{"compound": "NbRu2Al", "space_group": "Fm-3m, cubic", "method": "HSE12", "DOS near EF (about ±0.4 eV) [states/eV per atom]": 0.010}
{"compound": "(10-10)-oriented Mn2AlO6 surface", "space_group": "P-31m, trigonal", "system": "4.1 Å film", "method": "PBEsol+DMFT", "maximum dynamically screened moment of a d shell in the paramagnetic state [Bohr magnetons]": 2.526, "largest instantaneous d-shell moment m_inst [Bohr magnetons]": 2.850}
{"compound": "Nb4AlC3 MAX phase", "system": "substitutional Co on the Al site (CoAl), 25% Co", "method": "DFT (LDA)", "DOS near EF (about ±0.4 eV) [states/eV per atom]": 0.378, "spin polarisation of the electronic states near the Fermi level [%]": -4.91, "total spin magnetic moment of the cell [Bohr magnetons]": 0.638, "maximum local spin moment [Bohr magnetons]": 0.645}
{"compound": "(110)-oriented ScAu2Zn surface", "space_group": "Fm-3m, cubic", "system": "4.6 Å film", "method": "HISS", "calculated band gap Eg [eV]": 0.0}
{"compound": "ordered In0.75Ga0.25Se", "space_group": "R3m, rhombohedral", "system": "substitutional Te on the Se site (TeSe) (site 3 of 4), 1 in 16", "method": "DD-r2SCANH", "calculated largest spacing between adjacent energy levels near the Fermi level [eV]": 1.410, "calculated electronic gap between occupied and empty levels [eV]": 1.410}
{"compound": "MgScNi", "space_group": "P-62m", "method": "optPBE-vdW", "remark": "without LO-TO splitting", "highest-frequency Γ mode without LO–TO splitting [cm⁻¹]": 315}
{"compound": "Y2Zn6Ge3", "space_group": "P31m, trigonal", "method": "DFT (PBEsol)", "DOS near EF (about ±0.4 eV) [states/eV per atom]": 0.180}
{"compound": "MoIr3", "space_group": "P63/mmc", "system": "Ti substituting for Mo, 1 in 6", "method": "DFT (r2SCAN)", "DOS near EF (about ±0.4 eV) [states/eV per atom]": 0.532}
{"compound": "TiCl2", "space_group": "R3m, rhombohedral", "system": "sheet, 1 layer", "method": "DFT (LDA)", "IP [eV]": 4.5}
{"compound": "LaRh6Ge4", "space_group": "P-6m2, hexagonal", "method": "optB88-vdW", "DOS near EF (about ±0.4 eV) [states/eV per atom]": 0.417}
{"compound": "LaFeSn3", "space_group": "I4mm, tetragonal", "system": "substitutional Co on the Fe site (CoFe), 1 in 5", "method": "PET-OMat-S (machine-learned potential)", "substitutional energy [eV]": -0.5}
{"compound": "(101)-oriented Ti4MoIr5 surface", "space_group": "P4/mmm, tetragonal", "system": "8.5 Å film", "method": "HISS", "remark": "doubtful: it includes the strain energy of another functional's geometry", "E_surf [J m-2]": 2.9}
{"compound": "ordered Ge0.5Si4.5C", "space_group": "Pmm2, orthorhombic", "method": "r2SCAN+SOC", "DOS near EF (about ±0.4 eV) [states/eV per atom]": 0.043}
{"compound": "ordered Ba0.75Sr0.25O2", "space_group": "Immm, orthorhombic", "method": "r2SCAN+D3(BJ)", "remark": "doubtful: the cell and its end members may not have kept one structure", "ΔH_mix relative to BaO2 (I4/mmm) and SrO2 (I4/mmm) [meV atom⁻¹]": 14.59}
{"compound": "Lu2SbPO8", "space_group": "P-42m", "method": "DFT (r2SCAN)", "remark": "doubtful: the cell and its end members may not have kept one structure", "ΔH_mix relative to LuPO4 (P4/nbm) and LuSbO4 (P4/nbm) [meV atom⁻¹]": 42.36}
{"compound": "NiAuSn8Sb10", "space_group": "Cmmm, orthorhombic", "method": "DFT (PBEsol)", "ΔEf [eV/atom]": 0.0}
{"compound": "La3Ru2Sn7", "space_group": "P2/m, monoclinic", "system": "neutral Sn-on-Ru antisite defect (SnRu), 24-atom cell", "method": "DFT (r2SCAN)", "DOS near EF (about ±0.4 eV) [states/eV per atom]": 0.507}
{"compound": "CsO", "space_group": "Cmce", "system": "(110) surface, 8.0 Å film", "method": "MS1", "calculated band gap Eg [eV]": 1.1}
{"compound": "Ba2SrAg", "space_group": "Pnma", "method": "r2SCAN+SOC", "remark": "doubtful: it includes the strain energy of another functional's geometry", "ΔEf [eV/atom]": -0.1}
{"compound": "LaYZnAl", "space_group": "F-43m", "system": "Hf substituting for La, 1 in 8", "method": "DFT (r2SCAN)", "cell parameter a [Å]": 7.334, "average of the 8 shortest interatomic distances from the doping site [Å]": 2.943, "change in average atomic volume [%]": -2.614}
{"compound": "YMn2Si", "space_group": "R3m, rhombohedral", "system": "neutral Mn vacancy (VMn) (site 1 of 2), 32-atom cell", "method": "DFT (PBEsol)", "mean outward displacement of first-shell atoms from the defect site [Å]": -0.016, "greatest distance moved by any host atom [Å]": 0.094}
{"compound": "Ba3YHf2O9", "space_group": "P-3m1, trigonal", "system": "neutral Ba vacancy (VBa) (site 1 of 2), 30-atom cell", "method": "MVS", "DOS near EF (about ±0.4 eV) [states/eV per atom]": 0.834}
{"compound": "VPt14Zn", "space_group": "P4/mmm, tetragonal", "method": "hybrid DFT (HSE06)", "DOS near EF (about ±0.4 eV) [states/eV per atom]": 0.782}
{"compound": "GaAlSTe2", "space_group": "Cc, monoclinic", "method": "PET-OMAD-S (machine-learned potential)", "cell volume per atom [Å^3/atom]": 28}